Q: What does B2GP-PLYP-D3(BJ)//ωB97X-D3(BJ) give for gaseous MgHEt (name: ethylhydridomagnesium) (remark: not checked against measurements)?
A: The VIE is 8.56 eV and the adiabatic ionization energy is 7.94 eV.

Task: estimate the ωB97X-D3(BJ) result for the saddle point for the gas-phase MoO$_{2}$Cl$_{2}$ + HI → MoO(OH)Cl$_{2}$I addition (singlet path).
Answer: imaginary frequency ν‡ (absolute value) 1056 cm⁻¹ and net charge of the first reactant fragment from Hirshfeld population analysis 0.16 e

Q: What does r²SCAN give for a Ga atom (bonded to 4 O; 3.67 Å from the defect) at an O vacancy (charge +2; the missing O was bonded to 1 Ga and 3 Zn; nearest metals Ga at 2.1 Å, Zn at 2.2 Å, Zn at 2.2 Å, Zn at 2.2 Å and Ga at 3.0 Å) in amorphous Ga-Zn mixed oxide with a molar Ga-to-Zn ratio of 1:1 (remark: not checked against measurements; a learned potential made the glass; includes a lasting rearrangement of the glass; without the cell's charged background, about 0.2 eV higher per unit of positive charge; with the core hole its sign may differ)?
A: The initial-state ΔBE(Ga 1s) vs. the Ga mean in the defect-free film is 0.00 eV and the Ga 1s binding energy shift without final-state effects, relative to the same atom in the absence of the defect is 0.03 eV.

Q: What does HSE06 give for a Mg$_{\mathrm{Hf}}$ center in orthorhombic ordered Hf$_{0.5}$Zr$_{0.5}$O$_{2}$ (space group Cmmm)?
A: The nearest-neighbour Mg–O distance, charge state +2 is 1.86 angstrom, the Mg off-site displacement, q = +2 is 0.51 angstrom, the nearest-neighbour Mg–O distance, charge state +1 is 1.92 angstrom, the Mg off-site displacement, q = +1 is 0.40 angstrom, the nearest-neighbour Mg–O distance, charge state -2 is 2.11 angstrom and the Mg off-site displacement, q = -2 is 0.02 angstrom.

Q: What does transition-state theory on optB88-vdW//r2SCAN+rVV10 give for Si2H6 adsorbed on 2×1-reconstructed Si(100) with both atoms of each dimer terminated by one H apiece (1.18 nm² cell, gas at 10 Pa) (remark: not checked against measurements)?
A: The log10(equilibrium coverage) of the molecularly adsorbed species at 250 °C, as a fraction of sites and with reactions neglected is -7.8.

Q: What does DD-PBE0 give for diffusion of the O vacancy along the (10-14) twin boundary in corundum Al2O3 (charge +2) (remark: not checked against measurements; no finite-size charge correction; the two grains differ in potential)?
A: The energy barrier to migration along [$\bar{1}$2$\bar{1}$0] is 1.04 eV, the energy barrier to migration along [$\bar{2}$021] is 0.90 eV and the lowest-direction migration energy relative to bulk is -1.00 eV.

Q: What does r2SCAN+rVV10 give for polar o-ZrO$_{2}$ with 6.25% of the cations replaced by Ge (stress-free, one quasi-random Zr30Ge2O64 cell, uniform polarization reversal with oxygen crossing the cation planes, through Pbcm) (remark: not checked against measurements)?
A: The barrier height for polarization switching is 143.3 meV per formula unit, the relative energy of the reversed state (initial state = 0, dopants not redistributed) is 0.2 meV per formula unit and the P$_{s}$ along c (ΔP/2) is 77.0 μC/cm².

Q: What does r²SCAN give for Mn at the coincidence-site interface formed by Ru(0001) and WC-structure TaN(0001) with Ta termination (substituting for Ru 1.2 Å from the interface plane, one solute atom per 1.01 nm², matched at 16:13 surface cells, rotated by 13.9°, TaN strained by 2.2% and 2.2%) (remark: not checked against measurements; an idealized interface, with no sites tried inside the TaN)?
A: The segregation energy ΔE$_{seg}$ from a bulk Ru substitutional site (negative if bound) is -0.11 eV.

Task: estimate the PBE0-D3(BJ)//ωB97X-D3(BJ) result for the gas-phase dissociative ionization e⁻ + ZnCl → Zn + Cl⁺ + 2 e⁻ (remark: not checked against measurements).
Answer: reaction threshold energy from thermochemistry at 0 K 15.19 eV

Q: What does vdW-DF2 give for CH3 adsorbed on TiN(111), with a full layer of NH in the places of the next N (coverage 1.08 per nm², intact) (remark: not checked against measurements; an idealized termination; at best metastable, as a reacted form is lower in r2SCAN+rVV10; a bond of the surface opens)?
A: The electronic adsorption energy ΔE$_{ads}$, exothermic negative is -0.99 eV.

Task: estimate the PBEsol on rescaled r2SCAN geometries result for a Cl$_{\mathrm{i}}$ center in tetragonal TiAl$_{3}$ (space group I4/mmm) (under 1 bar each of HCl and H2, if no compound forms) (remark: not checked against measurements).
Answer: log₁₀ solubility of Cl (Cl/host atomic ratio) at 100 °C -61.6, log₁₀ solubility of Cl (Cl/host atomic ratio) at 400 °C -36.5 and log₁₀ solubility of Cl (Cl/host atomic ratio) at 800 °C -24.8

Task: estimate the DD-PBE0 result for interstitial O in amorphous In-Ga-Zn oxide (In:Ga:Zn = 5:1:6) (at a site where it rests at charge 0 as a peroxide ion, with O bonded to In at 2.20 Å, In at 2.28 Å, In at 2.55 Å, and O bonded to In at 2.23 Å, In at 2.28 Å, Zn at 2.40 Å, Fermi level at the conduction band minimum, against ½O2) (remark: a learned potential made the glass; not checked against measurements, and a related check on crystals missed; one site in one model; includes a lasting rearrangement of the glass).
Answer: ΔE$_{f}$ (charge -2) -1.29 eV